DFT (r2SCAN) run on Cu2 S1 Se1 Sn1 Te2 Zn1 in No. 8 finished: mean atomic volume = 24.9 Å3/atom
DFT (r2SCAN) run on ordered In0.375Ga0.625P0.25As0.75 in No. 5, neutral missing Ga atom (site 4 of 4), 32-atom cell finished: calculated largest energy gap near the Fermi level = 0.600 eV, calculated energy gap between occupied and unoccupied states = 0.000 eV
hybrid DFT (HSE06) run on B19 VPt(001) in No. 51, 4.7 Å film (remark: doubtful: it includes the strain energy of another functional's geometry) finished: surface energy per unit area = 2.17 J m⁻²
MACE-MPA-0 (machine-learned potential) run on Co5 Ni1 in No. 6 finished: mean atomic volume = 10.9 Å3/atom
hybrid DFT (HSE06) run on In6N5As in P31m, neutral As-on-In antisite (site 2 of 3), 36-atom cell finished: calculated largest energy gap near the Fermi level = 0.216 eV, calculated energy gap between occupied and unoccupied states = 0.000 eV
DFT (r2SCAN) run on Mo4 Zr1, (100) slab, about 7 Å thick ({210} on the underlying cubic axes) finished: near-Fermi-level density of states (DOS, window half-width ≈ 0.2 eV) = 0.841 states/eV per atom
PET-OMat-S (machine-learned potential) run on Co2PtNi3 in R-3m (remark: without LO-TO splitting) finished: maximum zone-center phonon frequency (no LO-TO splitting) = 278 cm^-1
DFT (r2SCAN) run on Co2 Cu2 Ni1 Ru3 in No. 21, Pd incorporated on the Co sublattice (site 2 of 2), 1 in 8 finished: near-Fermi-level density of states (DOS, window half-width ≈ 0.4 eV) = 1.014 states/eV per atom, near-E_F spin polarization = -17.13 %, total spin moment per cell = 23.18 Bohr magnetons, maximum atom-resolved spin moment = 1.952 Bohr magnetons
SevenNet-l3i5 (machine-learned potential) run on Ba1 O15 Sr4 Ta4 in No. 156 finished: highest zone-center phonon frequency of the computed cell = 856.9 cm^-1
optPBE-vdW run on Co1 Ge2 La2 in No. 12, Y incorporated on the La sublattice (11-fold site), 1 in 12 finished: near-Fermi-level density of states (DOS, window half-width ≈ 0.4 eV) = 0.825 states/eV per atom
PBEsol0 run on scheelite LiYF4 finished: calculated largest energy gap near the Fermi level = 10.91 eV, calculated energy gap between occupied and unoccupied states = 10.91 eV; vs experiment: band gap = 10.3 eV (scheelite, single crystal)
MVS run on ordered InSbSe1.5Te1.5 in No. 12, two-dimensional (2D) nanosheet, 1 layer finished: near-Fermi-level density of states (DOS, window half-width ≈ 0.2 eV) = 0.264 states/eV per atom
hybrid DFT (HSE06) run on B1 Ba1 Na1 O3 in No. 12, H incorporated on the O sublattice (site 1 of 2), 1 in 24 finished: unit cell dimension a = 9.564 Å, lattice parameter b = 5.549 Å, lattice parameter c = 6.253 Å, mean nearest-neighbor distance d_NN of the dopant site = 1.348 Å, per-atom volume change ΔV/V_0 = 0.758 %
DFT (LDA) run on Bi1 Fe2 O6 Sc1 in No. 38, neutral missing O atom (next to 2 Fe and 1 Sc), 30-atom cell, from the pure elements (remark: not the ground state; doubtful: it includes the strain energy of another functional's geometry) finished: E_f = 4.53 eV
SG4 run on Au1 Ca5 Zn4 in No. 123 (remark: doubtful: it includes the strain energy of another functional's geometry) finished: ΔH_f = -0.27 eV/atom
hybrid DFT (HSE06) run on ordered Rb0.5Li0.5Br in No. 71 finished: calculated E_g (direct) = 5.396 eV